DFT results

At the PBE0@PBE level, a sheet of Bi2Te2S [R-3m] (1 layer) shows an EA of 4.0 eV.

At the LDA level, a sheet of InSb₂Se₄Br [C2/m, no. 12] (2 ML) shows an EA of 4.6 eV.

At the revPBE level, the (10-10) surface of CsCdBr3 [P63/mmc] (13.7 Å film) shows an EA of 2.3 eV.

According to r²SCAN+D3(BJ), c-boron monophosphide(110) (thickness t = 20.8 Å) has an EA of 5.1 eV.